Calculated properties

r2SCAN meta-GGA gives ordered As-for-Si substitution (1 per 16 Si sites) in Si (space group Fd-3m) (Si15As (F-43m), uncharged cell, pure shear stress on (111) along [11-2], other stresses zero) a Si–Si distance for the most elongated Si–Si neighbor pair under 0% shear strain of 2.343 Å, a Si–Si distance for the most elongated Si–Si neighbor pair under 1.4% shear strain of 2.344 Å, a Si–Si distance for the most elongated Si–Si neighbor pair under 3.5% shear strain of 2.346 Å, a Si–Si distance for the most elongated Si–Si neighbor pair under 7% shear strain of 2.352 Å, a Si–Si distance for the most elongated Si–Si neighbor pair under 10.5% shear strain of 2.359 Å and a Si–Si distance for the most elongated Si–Si neighbor pair under 14% shear strain of 2.367 Å.